Task: estimate the MACE-MPA-0 (machine-learned potential) result for Au2GeSb in R3m.
Answer: B0 71 GPa

Q: What does PBEsol give for Pb₃Zn₂Se₅ in C2/m, monoclinic?
A: The B0 is 19 GPa.

Task: estimate the PET-OMat-S+D3(BJ) (machine-learned potential) result for Al₈As₇Sb in P-4m2, tetragonal.
Answer: B0 71 GPa

Q: What does HSE06 give for Ca₄Ni in Pm-3m, cubic?
A: The B0 is 24 GPa.

Q: What does MACE-MPA-0 (machine-learned potential) give for AgMgAsS₄ in I-4, tetragonal?
A: The B0 is 24 GPa.

Task: estimate the PET-MAD-S 1.6 (machine-learned potential) result for TaWRu₄Rh₂ in C2/m, monoclinic.
Answer: B0 259 GPa

Task: estimate the PBEsol result for ScCuIn in P6₃/mmc, hexagonal.
Answer: B0 90 GPa

Task: estimate the HSE06 result for Al₃N₂P in P3m1, trigonal.
Answer: B0 142 GPa

Task: estimate the SevenNet-l3i5 (machine-learned potential) result for Sc₄SiO₈ in C2/m, monoclinic.
Answer: B0 130 GPa

Task: estimate the PET-MAD-S 1.6 (machine-learned potential) result for RbNaZrF₆ in P312, trigonal.
Answer: B0 23 GPa

Q: What does PET-OMat-S (machine-learned potential) give for Ti₅In₃ in Cmmm, orthorhombic?
A: The B0 is 93 GPa.

Task: estimate the PBEsol result for InGa₃P₂Sb₂ in R3m, rhombohedral.
Answer: B0 59 GPa

Task: estimate the PBEsol result for Ta3W2V in P4/mmm.
Answer: B0 238 GPa

Q: What does GFN1-xTB (tight binding) give for Ag₄I₃Br in I-42m, tetragonal?
A: The B0 is 40 GPa.

Task: estimate the HISS result for Al₂Ga₂P₂AsSb in Pmm2, orthorhombic.
Answer: B0 81 GPa

Task: estimate the LDA result for Nb₃Pd in Pm-3n, cubic.
Answer: B0 216 GPa